Calculated properties

P atom occupying an Ta site in amorphous Cu₅₀Ta₅₀, site average | RPBE on r²SCAN geometries (remark: not checked against measurements; a learned potential made the glass; some hops differ from the host atom's; only 1 site gave a value; sites were chosen for an easy hop of the host's atom) | binding energy to a neighboring Ta vacancy (positive = attractive): 0.00 eV
Zn on Ta's site in amorphous Ta4N5, mean over sites | PBEsol on r²SCAN geometries (remark: not checked against measurements; a learned potential made the glass; only 1 site gave a value; sites were chosen for an easy hop of the host's atom) | binding energy to a neighboring Ta vacancy (positive = attractive): -0.68 eV
Li atom occupying an Ta site in amorphous Ta₅₀N₃₂O₁₈, site average | r2SCAN meta-GGA (remark: not checked against measurements; a learned potential made the glass; sites were chosen for an easy hop of the host's atom) | binding energy to a neighboring Ta vacancy (positive = attractive): -0.34 eV | Q − Q_self for the vacancy hop, with Ta as the self-diffusing atom (barrier difference less binding): -0.89 eV
Au atom occupying an Ta site in amorphous Ta₄₀W₃₅Si₂₅, site average | PBEsol on r²SCAN geometries (remark: not checked against measurements; a learned potential made the glass; only 1 site gave a value; sites were chosen for an easy hop of the host's atom) | binding energy to a neighboring Ta vacancy (positive = attractive): 0.17 eV | migration barrier into a neighboring Ta vacancy: 0.48 eV | Q − Q_self for the vacancy hop, with Ta as the self-diffusing atom (barrier difference less binding): -0.10 eV
Hf atom occupying an Ta site in amorphous Ta₃₉Al₁₄N₄₇, site average | r2SCAN meta-GGA (remark: not checked against measurements; a learned potential made the glass; sites were chosen for an easy hop of the host's atom) | binding energy to a neighboring Ta vacancy (positive = attractive): 0.15 eV | migration barrier into a neighboring Ta vacancy: 1.10 eV | Q − Q_self for the vacancy hop, with Ta as the self-diffusing atom (barrier difference less binding): -0.52 eV
Hf atom occupying an Ta site in amorphous Ta₅₀C₂₅N₂₅, site average | PBEsol on r²SCAN geometries (remark: not checked against measurements; a learned potential made the glass; sites were chosen for an easy hop of the host's atom) | binding energy to a neighboring Ta vacancy (positive = attractive): 0.23 eV | migration barrier into a neighboring Ta vacancy: 0.73 eV | Q − Q_self for the vacancy hop, with Ta as the self-diffusing atom (barrier difference less binding): -0.82 eV
Hf on Ta's site in amorphous Ta50N32O18, mean over sites | r2SCAN meta-GGA (remark: not checked against measurements; a learned potential made the glass; sites were chosen for an easy hop of the host's atom) | binding energy to a neighboring Ta vacancy (positive = attractive): 0.26 eV | migration barrier into a neighboring Ta vacancy: 0.94 eV | Q − Q_self for the vacancy hop, with Ta as the self-diffusing atom (barrier difference less binding): -0.87 eV